Computed values

GaTeF (space group Pm) was studied in r²SCAN+rVV10, where its mean Bader charge (Ga) equals 1.08 e, its mean Bader charge (Te) equals -0.31 e and its mean Bader charge (F) equals -0.77 e.
KNbOCl4 (space group C2) was studied in r²SCAN+rVV10, where its mean Bader charge (K) equals 0.87 e, its mean Bader charge (Nb) equals 2.60 e, its mean Bader charge (O) equals -1.04 e and its mean Bader charge (Cl) equals -0.60 e.
Ta₉O₂₁(PO₄) (space group #82) was studied in r²SCAN, where its electrons per atom (filled shells, Ta 5d) equals 2.3, its band centre from the valence band top (filled shells, Ta 5d) equals -3.85 eV, its electrons per atom (filled shells, P 3p) equals 1.0, its band centre from the valence band top (filled shells, P 3p) equals -5.36 eV, its electrons per atom (filled shells, O 2p) equals 4.9 and its band centre from the valence band top (filled shells, O 2p) equals -2.61 eV.
Within r²SCAN+rVV10, HgIn₂Se₃S (space group #1) is found to have a hole mass (at 18° from c) of 0.52 m_e, a hole mass (at 4° from [1−10]) of 0.72 m_e and a hole mass (along [11−1]) of 1.2 m_e.
MnRuSi₂ (space group #123) was studied in r²SCAN, where its mean Bader charge (Mn) equals -0.11 e, its mean Bader charge (Ru) equals -0.83 e and its mean Bader charge (Si) equals 0.47 e.
Within r²SCAN, Y₈Ni₂Ru (space group #12) is found to have an energy of formation of -0.19 eV/atom.
Within r²SCAN, YNbPt₆ (space group #123) is found to have a mean Bader basin volume (Y) of 12.2 Å³, a mean Bader basin volume (Nb) of 11.6 Å³ and a mean Bader basin volume (Pt) of 17.9 Å³.
Within GW (G0W0@r²SCAN), thortveitite-type manganese pyrophosphate (space group #12) is found to have a calculated least direct gap of 6.32 eV, a calculated band gap with spin-orbit coupling of 6.30 eV, a quasiparticle weight at valence top of 0.79 and a quasiparticle weight at conduction bottom of 0.83.
Cs₃ReO₅ (space group #63) was studied in r²SCAN, where its mean Bader charge (Cs) equals 0.87 e, its mean Bader charge (Re) equals 2.96 e and its mean Bader charge (O) equals -1.12 e.
K₂PtTe₂ (space group #71) was studied in r²SCAN+rVV10, where its elastic constant (C44) equals 13.9 GPa, its elastic constant (C55) equals 3.5 GPa and its elastic constant (C66) equals 16.9 GPa.
Within r²SCAN, CuPdZr2F11 (space group C2/m) is found to have a site moments (Cu) of 0.24 μB and a site moments (Pd) of 1.31 μB.
Within r²SCAN, La₃IrPt (space group #12) is found to have an electrons per atom (filled shells, Pt 5d) of 8.9 and a band centre from the Fermi level (filled shells, Pt 5d) of -3.73 eV.